First-principles data

Compound, Space group, Method, Result
tetragonal Ag₂MgSbSe₄, I4̄, r²SCAN+rVV10, minimum Mg–Se interatomic distance 2.57 Å; minimum Ag–Se interatomic distance 2.63 Å; minimum Sb–Se interatomic distance 2.65 Å
NaCuUSe4, P21/m, DFT-r2SCAN, minimum Cu–Se interatomic distance 2.34 Å; minimum U–Se interatomic distance 2.74 Å; minimum Na–Se interatomic distance 2.98 Å
C13H20Cl2N2Ru, Cc, r²SCAN+rVV10, minimum Ru–Cl interatomic distance 2.40 Å
monoclinic C₁₂H₁₂CaN₂O₈, P2₁/c, r²SCAN+rVV10, minimum O–H interatomic distance 0.98 Å; minimum C–H interatomic distance 1.08 Å; minimum C–O interatomic distance 1.25 Å; minimum O–N interatomic distance 1.32 Å; shortest C–C distance 1.37 Å; minimum Ca–O interatomic distance 2.26 Å
orthorhombic NbPd₂Au, Pmmn, DFT-r2SCAN, minimum Pd–Au interatomic distance 2.78 Å; shortest Pd–Pd distance 2.78 Å; minimum Nb–Au interatomic distance 2.79 Å
V4O7F5, C2, r²SCAN+U, minimum V–O interatomic distance 1.61 Å; minimum V–F interatomic distance 1.84 Å
rhombohedral SrCa₃Al₈, R3m, DFT-r2SCAN, shortest Al–Al distance 2.82 Å; minimum Ca–Al interatomic distance 3.30 Å; minimum Sr–Al interatomic distance 3.34 Å
cubic AgSc₅S₈, F4̄3m, DFT-r2SCAN, minimum Sc–S interatomic distance 2.47 Å; minimum Ag–S interatomic distance 2.50 Å
cubic YPtAgAu, F4̄3m, DFT-r2SCAN, minimum Ag–Au interatomic distance 2.93 Å; minimum Pt–Ag interatomic distance 2.93 Å; minimum Y–Pt interatomic distance 2.93 Å
C12H24MgO2, P-1, r²SCAN+rVV10, minimum H–C interatomic distance 1.09 Å; minimum C–O interatomic distance 1.44 Å; minimum Mg–O interatomic distance 2.09 Å
monoclinic BaAg₂SiTe₂S₂, C2, r²SCAN+rVV10, minimum Si–S interatomic distance 2.13 Å; minimum Si–Te interatomic distance 2.52 Å; minimum Ag–S interatomic distance 2.53 Å; minimum Ba–S interatomic distance 3.30 Å
tetragonal Ce₄CmO₁₀, I4/mmm, DFT-r2SCAN, minimum Cm–O interatomic distance 2.34 Å; minimum Ce–O interatomic distance 2.35 Å
tetragonal TaCo₄Al₃, I4/mmm, DFT-r2SCAN, minimum Co–Al interatomic distance 2.48 Å; minimum Ta–Co interatomic distance 2.52 Å
LaNi2Si2N, I4/mmm, DFT-r2SCAN, minimum Si–N interatomic distance 1.74 Å; minimum Ni–Si interatomic distance 2.26 Å; minimum La–N interatomic distance 2.71 Å
Bi2Se2S, Immm, r²SCAN+rVV10, minimum Bi–S interatomic distance 2.82 Å; minimum Bi–Se interatomic distance 2.91 Å
C18H22N4O4, P-1, r²SCAN+rVV10, minimum H–O interatomic distance 1.03 Å; minimum C–H interatomic distance 1.08 Å; minimum C–O interatomic distance 1.22 Å; shortest N–N distance 1.25 Å; minimum C–N interatomic distance 1.34 Å; shortest C–C distance 1.38 Å
cubic NiHg, Pm3̄m, DFT-r2SCAN, minimum Ni–Hg interatomic distance 2.69 Å
hexagonal Pd₃AgAu₃, P6₃/m, DFT-r2SCAN, minimum Pd–Au interatomic distance 2.78 Å; minimum Ag–Au interatomic distance 2.82 Å
tetragonal Rb₅AgPoO₂, P4/mmm, r²SCAN+rVV10, minimum Ag–O interatomic distance 2.01 Å; minimum Rb–O interatomic distance 2.78 Å; minimum Rb–Po interatomic distance 3.79 Å
monoclinic Ti₄AuZn₅, C2/m, DFT-r2SCAN, minimum Ti–Zn interatomic distance 2.75 Å; minimum Au–Zn interatomic distance 2.78 Å; shortest Zn–Zn distance 2.79 Å
Cs3GaSe3, C2/m, r²SCAN+rVV10, minimum Ga–Se interatomic distance 2.38 Å; minimum Cs–Se interatomic distance 3.49 Å
Ta6Mn5Ru, Immm, DFT-r2SCAN, minimum Ta–Mn interatomic distance 2.62 Å; minimum Ta–Ru interatomic distance 2.68 Å
monoclinic Cs₃RbCd₂Pb₂, Pm, DFT-r2SCAN, minimum Cd–Pb interatomic distance 2.84 Å; minimum Cs–Pb interatomic distance 3.99 Å; minimum Rb–Pb interatomic distance 4.00 Å; minimum Cs–Rb interatomic distance 4.05 Å; shortest Cs–Cs distance 4.06 Å
Ca2ScRh4As3, P-4m2, DFT-r2SCAN, minimum Rh–As interatomic distance 2.40 Å; minimum Sc–Rh interatomic distance 2.61 Å; minimum Ca–As interatomic distance 3.09 Å